Simulation summary

Y5PdIn4 in P4/mmm by r2SCAN meta-GGA -> volume per atom 25.5 Å^3/atom
PbSnSe2 in Cmmm, (001) surface, 15.1 Å film by DFT-LDA (remark: doubtful: it includes the strain energy of another functional's geometry) -> surface energy per unit area 0.30 J m-2
Ti3PdAl2(100) slab in No. 65, 9.5 Å thick by HSE06 hybrid DFT (remark: doubtful: it includes the strain energy of another functional's geometry) -> surface energy per unit area 1.96 J m-2
Ti5AlSb2 in No. 15, neutral Al-site vacancy, simulation box of 32 atoms by r2SCAN+SOC -> mean density of states in a window of roughly ±0.4 eV centred on E_F 0.958 states/eV per atom
Hf3IrAu2Al3 in No. 157 by DFT-LDA -> mean density of states in a window of roughly ±0.4 eV centred on E_F 0.545 states/eV per atom
Sn3GeS4Se4, neutral S-on-Se antisite (site 3 of 4) in a sheet, simulation box of 36 atoms by HISS -> IP 6.89 eV
MgYPd4Sn2(10-10) slab in No. 166, 4.0 Å thick by MACE-MPA-0 (machine-learned potential) -> surface energy per unit area 1.02 J m-2
AuCu2NiSn2 in C2/m by DFT (PBEsol) -> Θ_D (elastic) 267.9 K
CuAuO2 in No. 11 by r2SCAN+D3(BJ) -> volume per atom 12.8 Å^3/atom
Y3Sc3In2N8 in No. 10 by MACE-MPA-0 (machine-learned potential) -> polycrystalline shear modulus in the Voigt-Reuss-Hill approximation 114.2 GPa, VRH Young's modulus 278.8 GPa, Voigt-Reuss-Hill Poisson ratio ν_VRH 0.221, v_L (polycrystal) 7.339 km/s, polycrystalline transverse sound velocity 4.393 km/s, Θ_D (elastic) 614.9 K
La2MoO6 in No. 14, neutral La-site vacancy, 36-atom host supercell, chemical potentials taken from the elemental phases by HSE06 hybrid DFT -> defect formation energy 12.31 eV
CaPtP in P-6m2, (11-20) surface, 4.0 Å film by r2SCAN meta-GGA -> mean NN distance 2.465 Å, z_max − z_min of the slab's atomic positions 2.704 Å, shortest interatomic distance d_min 2.254 Å
ZrRhCuSi2 in No. 22 by DFT (PBEsol) -> mean density of states in a window of roughly ±0.4 eV centred on E_F 0.480 states/eV per atom
Fe5Co2 in No. 166 by MACE-MPA-0 (machine-learned potential) -> single-crystal elastic constant C44 90.88 GPa, Voigt-Reuss-Hill Poisson ratio ν_VRH 0.290, v_L (polycrystal) 6.646 km/s, polycrystalline transverse sound velocity 3.611 km/s, Θ_D (elastic) 527.6 K
Hf3V2Se10 in No. 2 by HSE06 hybrid DFT -> largest atomic spin magnetic moment 1.779 μ_B
Ag4Zn3 in No. 139, neutral Ag-on-Zn antisite (next to 4 Ag and 8 Zn), supercell of 35 atoms, under zinc-rich conditions by HSE06 hybrid DFT (remark: doubtful: it includes the strain energy of another functional's geometry) -> defect formation energy 0.10 eV